DFT results

When Zr3CrSe6 [R-3] is calculated with PBEsol+SOC, the density of states within about 0.2 eV of the Fermi energy is 0.476 states/eV per atom, the highest spin moment of any atom is 3.391 Bohr magnetons and the maximum absolute m_orb over all atomic sites is 0.005 Bohr magnetons.

When cubic CrZn12 [Im-3, no. 204] is calculated with SevenNet-l3i5 (machine-learned potential) (remark: not the ground state; without LO-TO splitting), the highest-frequency Γ mode without LO–TO splitting is 219 cm^-1.

When tetragonal CaZnBiSb [I4/mmm, no. 139] is calculated with DFT (LDA), the heat of formation is -0.5 eV/atom.

When TaW2B4 [Immm] (+3.38% shear strain between [100] and [010]) is calculated with EV93 (remark: doubtful: the differences between the cells may be largely numerical noise or rounding), the reflectance (589 nm) is 67.95 %, the refractive index n (λ = 589 nm) is 2.756, the extinction coefficient at 589 nm is 4.505, the refractive index n (λ = 193 nm) is 2.207 and the extinction coefficient at 193 nm is 2.249.

We ran r2SCAN+D3(BJ) on orthorhombic LuInO3 [Cmc21, no. 36] and found that its electron effective mass m* is 0.32 m₀.

We ran DFT-PBEsol on tetragonal LaIrPtSi2 [P4/nmm, no. 129] and found that its lowest zone-centre optic mode frequency (negative when imaginary) is 75.85 cm^-1.

We ran DFT-PBEsol on tetragonal CuAl6 [I4/mmm, no. 139] (-1.5% biaxial strain in the (001) plane) and found that its density of states within about 0.2 eV of the Fermi energy is 0.364 states/eV per atom, its energy difference ΔE with respect to the unstrained lattice is 2.723 meV atom⁻¹ and its mean in-plane normal stress in the tension-positive convention is -2.032 GPa.

When cubic Li3SeH [Pm-3m, no. 221] (+0.5% biaxial strain in the (111) plane) is calculated with SG4, the energy difference ΔE with respect to the unstrained lattice is 0.068 meV atom⁻¹ and the mean in-plane normal stress in the tension-positive convention is 0.532 GPa.

We ran HSE06+D3(BJ) on triclinic C4H5N3O5 [P-1, no. 2] and found that its calculated direct gap E_g,dir is 3.707 eV.

When orthorhombic Ca3PSb [Pmmn, no. 59] (on the lattice of Sr3PSb) is calculated with DD-r2SCANH, the strong-absorption onset (α = 10 μm⁻¹) is 2.226 eV, the reflectance (589 nm) is 32.95 %, the refractive index n (λ = 589 nm) is 3.686, the extinction coefficient at 589 nm is 0.171, the refractive index n (λ = 193 nm) is 1.161 and the extinction coefficient at 193 nm is 1.794.

When wurtzite MgTe (-3% uniaxial strain along [11-20]) is calculated with DFT-HSE06, the electron effective mass m* is 0.18 m₀.

When chalcopyrite CuGaTe2 (+1% uniaxial strain along [110]) is calculated with DFT-PBEsol, the average volume per atom is 27 Å³ per atom.

We ran DFT-PBEsol on cubic InV4NiSe8 [F-43m, no. 216] and found that its elastic modulus C44 is 39.15 GPa, its highest spin moment of any atom is 1.203 Bohr magnetons, its Poisson's ratio ν_H in the Hill approximation is 0.337, its speed of sound (longitudinal, polycrystalline) is 4.860 km s⁻¹, its polycrystalline transverse sound velocity is 2.411 km s⁻¹ and its Debye temperature (elastic) is 298.3 K.

We ran PET-OMat-S (machine-learned potential) on tetragonal MgMnCu4Zn2 [P4/mmm, no. 123] and found that its bulk modulus B_0 is 101 GPa.

We ran DFT-PBEsol on tetragonal FeSbO4 [I41md, no. 109] (-2.4% biaxial strain in the (001) plane) and found that its average volume per atom is 11 Å³ per atom.

We ran PET-OMAD-S+D3(BJ) (machine-learned potential) on hexagonal Mg2LaZnAs3 [P63/mmc, no. 194] and found that its elastic modulus C44 is 19.53 GPa, its Poisson's ratio ν_H in the Hill approximation is 0.323, its speed of sound (longitudinal, polycrystalline) is 4.375 km s⁻¹, its polycrystalline transverse sound velocity is 2.238 km s⁻¹ and its Debye temperature (elastic) is 261.1 K.